Pd5AlGe(100) in P4/mmm, tetragonal, outermost layer a half-occupied layer of Pd2Al, subsurface Pd3Ge by r²SCAN → work function 4.54 eV
Ti4NbBi4(100) in I4/m, tetragonal, outermost layer Bi, subsurface Ti by r²SCAN → work function 4.14 eV
UV2Al20(100) in Fd-3m, cubic, outermost layer 4 Al, subsurface Al by r²SCAN → work function 4.35 eV
DyNiP(10-14) in P6_3/mmc, hexagonal, outermost layer NiP, subsurface 2 Dy by r²SCAN → work function 3.60 eV
Y3Mg3RhCuZn(10-10) in P-6, hexagonal, outermost layer Zn, subsurface Y by r²SCAN → work function 3.57 eV
Sc4Pt5In(001) in P4/mmm, tetragonal, outermost layer a half-occupied layer of In, subsurface Pt by r²SCAN → work function 3.97 eV
Ba2Sr6Ca3(10-11) in R-3m, rhombohedral, outermost layer Sr, subsurface Ca, Ba, Sr, Sr, Sr, Ca and Sr by r²SCAN → work function 2.67 eV
V5Mo2 in C2/m, (100) surface, ending in V over Mo, V and V by r²SCAN → work function 4.08 eV
SrAu6In4 in P-6, (0001) surface, ending in SrAu3In over Au3In3 by r²SCAN → work function 3.85 eV
Mn3FeCo4 in P4/mmm, (001) surface, ending in Mn over Co, Mn and Co by r²SCAN → work function 3.92 eV
Zr4ON(110) in I4_1md, tetragonal, outermost layer a half-occupied layer of ON, subsurface 2 Zr by r²SCAN → work function 4.08 eV
Yb3Pd2Ga9(100) in Immm, orthorhombic, outermost layer Yb3Pd2Ga9, subsurface Yb3Pd2Ga9 by r²SCAN → work function 4.07 eV
ordered HgGe0.5Si0.5As2(101) in I-4, tetragonal, outermost layer Hg, subsurface As by r²SCAN+rVV10 → work function 3.52 eV
ScMgCo4 in F-43m, (110) surface, ending in half a plane of Co over ScMgCo2 by r²SCAN → work function 3.97 eV
LaCr2Si2C(001) in P4/mmm, tetragonal, outermost layer Si, subsurface Cr2C by r²SCAN → work function 4.63 eV
Sc3IrC4(112) in Immm, orthorhombic, outermost layer C, subsurface Sc by r²SCAN → work function 3.59 eV
MnVO3-II(100), outermost layer 2 O, subsurface MnO by r²SCAN → work function 4.29 eV
Sc7C5(001) in C2/m, monoclinic, outermost layer Sc, subsurface C by r²SCAN → work function 3.22 eV
CeYbSe3(011) in Cmcm, orthorhombic, outermost layer Se, subsurface Se, Se and Ce2Yb2 by r²SCAN+rVV10 → work function 5.67 eV
BaTl2(10-10) in P6_3/mmc, hexagonal, outermost layer Ba, subsurface Tl by r²SCAN → work function 2.08 eV
Zr2InN in R-3m, (10-11) surface, ending in half a plane of N over Zr by r²SCAN → work function 4.07 eV
Cu12Sb3AsS16(100) in Amm2, orthorhombic, outermost layer Cu2S2, subsurface CuAsS2 by r²SCAN → work function 5.75 eV
La2CuAl7 in P4mm, (001) surface, ending in La over Al, 2 Al and Cu by r²SCAN → work function 2.48 eV
Ba7Al10(10-11) in R-3m, rhombohedral, outermost layer Ba, subsurface Ba, 2 Al and Al by r²SCAN → work function 1.88 eV
Lu2Ni3B6(010) in Cmmm, orthorhombic, outermost layer Lu, subsurface Lu by r²SCAN → work function 2.89 eV
Hf2Co3Si4(100) in Pbcn, orthorhombic, outermost layer a half-occupied layer of Co, subsurface Si by r²SCAN → work function 4.25 eV
YPtSb in F-43m, (100) surface, ending in half a plane of Pt over YSb by r²SCAN → work function 3.73 eV
TmPd2Si2(101) in I4/mmm, tetragonal, outermost layer Pd, subsurface Si by r²SCAN → work function 4.88 eV
ScRuGe2(100) in Pbam, orthorhombic, outermost layer 2 Sc, subsurface ScGe2 by r²SCAN → work function 3.76 eV
ordered AgTe1.5S0.5(13-2) in Cc, monoclinic, outermost layer Ag4Te5, subsurface TeS2 by r²SCAN+rVV10 → work function 4.85 eV
LaCuZn2 in Cmcm, (001) surface, ending in Zn over Zn by r²SCAN → work function 4.31 eV
Y5Pd4Si6(100) in Immm, orthorhombic, outermost layer Y5Pd4Si6, subsurface Y5Pd4Si6 by r²SCAN → work function 3.85 eV